Simulation summary

cubic gallium aluminum germanide (GaAlGe) (F-43m), (1 1 0) surface, 11.0 Å film / HSE06 hybrid DFT / computed bandgap energy: 0.00 eV
orthorhombic potassium niobate (Amm2) / HSEsol+SOC / computed widest band gap in the vicinity of the Fermi level: 3.372 eV / computed gap between the highest occupied and lowest unoccupied levels: 3.372 eV
cubic ordered ZnTe0.25S0.75 (P-43m) / DFT (PBEsol) (remark: doubtful) / ε(0): 10.0
tetragonal Hf4MoPd intermetallic (P4/mmm), (1 0 1) surface, 9.4 Å film / r2SCAN meta-GGA / mean nearest-neighbor separation: 2.761 Å / film thickness measured between the outermost atomic centers: 8.257 Å / minimum distance between any two atoms: 2.659 Å
cubic cesium iridium hydride (Cs3IrH6) (Fm-3m), (1 1 0) surface, 9.5 Å film / HSE06 hybrid DFT / CBM depth below vacuum: 1.47 eV
trigonal calcium zinc silicide (Ca2Zn6Si3) (P31m), V_{Zn}^{×} (4-fold site), 33-atom cell / HSE06 hybrid DFT / DOS within ~0.4 eV of EF: 0.209 states/eV per atom
1T-VS2 (P-3m1), Sc substituting for V, 1 in 9 / DFT-LDA / DOS within ~0.4 eV of EF: 0.668 states/eV per atom / DOS spin polarization near EF: 12.06 % / net spin magnetisation per cell: 3.352 μ_B / maximum spin magnetic moment on a single atom: 0.443 μ_B
monoclinic MnPt5 intermetallic (C2/m) / PBEsol+DMFT (remark: not the ground state) / highest long-lived on-site d-electron moment in the paramagnetic (PM) phase: 4.000 μ_B / instantaneous d-shell moment (maximum over sites): 4.098 μ_B
niobium gallium carbide MAX phase, (11-20) surface, 6.2 Å film / optPBE-vdW (remark: doubtful: it includes the strain energy of another functional's geometry) / surface energy σ: 2.52 J m⁻²
CaYNi2As2 (P-3m1), Zr substituting for Ca, 1 in 4 / DFT (PBEsol) / DOS within ~0.4 eV of EF: 0.499 states/eV per atom
ScAgZn4 (P63mc) / vdW-DF2 / DOS within ~0.4 eV of EF: 0.558 states/eV per atom
InTaO3 (C2/m) / r2SCAN meta-GGA / Debye temperature from elastic wave velocities: 178.9 K